First-principles data

DFT-PBEsol run on ordered NbSe0.25S0.75 (P-6m2) finished: mean density of states in a window of roughly ±0.4 eV centred on EF = 0.566 states/eV per atom, G_Hill = 99.82 GPa, polycrystalline Young's modulus (Hill) = 253.5 GPa, C11 = 276.6 GPa, C12 = 117.4 GPa, C13 = 128.7 GPa
N12 run on TaTi3C2 (R-3m) finished: mean density of states in a window of roughly ±0.4 eV centred on EF = 0.659 states/eV per atom